formula	symmetry	method	result
NaAgAl2S2Te2	C2	PET-OMAD-S (machine-learned potential)	arithmetic mean of the Voigt and Reuss shear moduli 15.62 GPa; Young's modulus E in the Hill approximation 40.92 GPa; highest zone-center phonon frequency of the computed cell 418.2 cm^-1; Poisson's ratio from the Hill-averaged bulk and shear moduli 0.310; polycrystalline P-wave velocity 3.723 km/s; shear sound speed (polycrystalline) 1.953 km/s
CaNiZn	Imma, orthorhombic	PET-OMat-S (machine-learned potential)	arithmetic mean of the Voigt and Reuss shear moduli 26.59 GPa; Young's modulus E in the Hill approximation 70.14 GPa; Poisson's ratio from the Hill-averaged bulk and shear moduli 0.319; polycrystalline P-wave velocity 4.408 km/s; shear sound speed (polycrystalline) 2.272 km/s; Debye temperature Θ_D from the average sound velocity 291.0 K
B12SiC	R3m, rhombohedral	PET-OMat-S (machine-learned potential)	arithmetic mean of the Voigt and Reuss shear moduli 133.7 GPa; Young's modulus E in the Hill approximation 327.9 GPa; highest zone-center phonon frequency of the computed cell 1049 cm^-1; Poisson's ratio from the Hill-averaged bulk and shear moduli 0.227; polycrystalline P-wave velocity 12.29 km/s; shear sound speed (polycrystalline) 7.309 km/s
ScAu5Si	P4/mmm, tetragonal	MACE-MPA-0 (machine-learned potential)	arithmetic mean of the Voigt and Reuss shear moduli 22.66 GPa; Young's modulus E in the Hill approximation 63.60 GPa; c11 138.0 GPa; c12 94.73 GPa; c13 92.22 GPa; c33 158.2 GPa